DFT results

PTeSe₃ [P2₁/c] / r2SCAN+rVV10 shifted to the HSE06 gap / theoretical blueshift of the absorption onset from the bandgap: 0.21 eV / direct optical absorption onset E_onset at 10 μm⁻¹: 2.17 eV / direct absorption coefficient at 589 nm: 7.6 per μm / photovoltaic efficiency limit of a 0.5 μm film from direct optical transitions: 25.2 %
K2TlZn2F7 [I4/mmm] / r2SCAN shifted to the HSE06 gap / direct optical absorption onset E_onset at 1 μm⁻¹: 5.76 eV / theoretical blueshift of the absorption onset from the bandgap: 0.24 eV / direct optical absorption onset E_onset at 10 μm⁻¹: 5.78 eV / direct absorption coefficient at 589 nm: 0.00 per μm / photovoltaic efficiency limit of a 0.5 μm film from direct optical transitions: 0.0 %